- ordered BaZr$_{0.5}$Ti$_{0.5}$O$_3$ (P4/mmm), (001) plane strained biaxially by -4.5%: rigid-ion Morse (force field) energy difference ΔE with respect to the unstrained lattice 68.95 meV per atom, avg. in-plane stress (+ = tension) -19.52 GPa